Calculated properties

Within hybrid DFT (HSE06), Hf8Rh2AgAu (space group I4/mmm) is found to have a volume per atom of 20 A^3/atom.

GaTeI (space group P-1) was studied in r2SCAN+D3(BJ), where its highest Γ-point phonon frequency of the simulation cell equals 258.9 cm⁻¹.

Within MS-PBEl, Ca4MgTe3S2 (space group Imm2) (remark: doubtful: the cell and its end members may not have kept one structure) is found to have an energy relative to the composition-weighted average of Ca4MgS5 and Ca4MgTe5 in their Immm forms of 55.63 meV per atom.

Within hybrid DFT (HSE06), CrWMo2Pt8 (space group I4/mmm) is found to have a calculated bandgap of 0.0 eV.

TaAuAl (space group I4mm) was studied in rSCAN, where its volume per atom equals 17 A^3/atom.

TiSiC2 (space group R3m) (+1% uniaxial strain along [0001]) was studied in PBEsol on HSE06 bands+SOC, where its 300 K hole mobility μ_p, avg. over crystal directions equals 44.84 cm² V⁻¹ s⁻¹, its 300 K mobility of holes in the loading direction equals 51.35 cm² V⁻¹ s⁻¹ and its mean hole mobility transverse to the applied stress at 300 K equals 41.58 cm² V⁻¹ s⁻¹.

Sr4Br3Cl5 (space group Pm) was studied in DFT (r2SCAN), where its lattice parameter a equals 7.521 Å, its length of lattice vector b equals 4.634 Å, its c equals 11.09 Å, its density equals 3.296 g/cc, its mean nearest-neighbor separation equals 2.970 Å and its interaxial angle β in the conventional cell equals 90.33 °.

Within hybrid DFT (HSE06), Mg2Cd2Hg2TeS5 (space group C2) (+1.5% uniaxial strain along [010]) (remark: without LO-TO splitting) is found to have a highest Γ-point phonon frequency of 339 cm⁻¹.